Computed values

Compound & Symmetry & Method & Formation energy per atom [eV per atom] \\
\hline
Y7C2Sb3 & Cmmm & r2SCAN meta-GGA & -0.8 \\